Calculated properties

Compound & Space group & Case & Functional & Result \\
\hline
hexagonal In1 Pt1 Sc1 & P$\bar{6}$2m, hexagonal & face: (1 0 0) & a learned potential, on slabs that it relaxed and DFT didn't & mean surface energy of the equilibrium shape, from slabs that a learned potential relaxed and DFT didn't 1.64 J/m²; share of the equilibrium shape on its main form of face, from slabs that a learned potential relaxed and DFT didn't 50 %; flatness of the equilibrium shape, from slabs that a learned potential relaxed and DFT didn't 1.18; elongation of the equilibrium shape, from slabs that a learned potential relaxed and DFT didn't 1; sphericity of the equilibrium shape, from slabs that a learned potential relaxed and DFT didn't 0.96; share of the equilibrium shape on {100}, from slabs that a learned potential relaxed and DFT didn't 7 % \\
tetragonal Ac2 Au2 Pb1 & P4/mbm, tetragonal & - & DFT-r2SCAN & formation energy -0.89 eV/atom \\
monoclinic Ge1 Sc5 Se5(010) surface & C2/m, monoclinic & - & DFT-r2SCAN & adsorption energy of whole H2 in r2SCAN -0.20 eV \\
V3Te4 & C2/m & - & DFT-r2SCAN & formation energy -0.59 eV/atom \\
cubic Al5 O12 Yb3 & Ia$\bar{3}$d, cubic & - & DFT-HSE06 & computed band gap 5.06 eV \\
orthorhombic Ni1 Pd1 Te1(210) surface & Pnma, orthorhombic & spin polarization neglected & DFT-PBEsol & surface energy 0.94 J/m2 \\
orthorhombic In1 Nb2 Pd1 & Pmma, orthorhombic & - & DFT-r2SCAN & shear modulus 50 GPa; Young's modulus 134 GPa \\
Sc6Mg2C & Fm-3m & (100) surface & r²SCAN+rVV10 & surface energy 1.30 J/m2 \\